Computed values

formula  case  functional  ¹³C isotropic hyperfine parameter a_iso [MHz]  ¹³C anisotropic hyperfine parameter b (A∥ = a + 2b) [MHz]  Voronoi spin population of the atom [electrons]
zinc-blende SiC  vacancy-H pair (Va_C–H_i), 3C polytype, charge 0, spin 1/2, about C2v symmetry, nucleus: C with 4 Si at 1.89 Å, 1.89 Å from the atom with the most spin, mean of 2 alike  DD-PBE0 on HSE06 geometries  25.4  4.61  0.051
diamond (C)  substitutional Cl impurity (Cl_C), charge +2, spin 1/2, about C3v symmetry, nucleus: C with 4 C at 1.51 to 1.55 Å, 4.29 Å from the atom with the most spin, mean of 3 alike  PBEsol on HSE06 geometries  10.8  0.54  0.008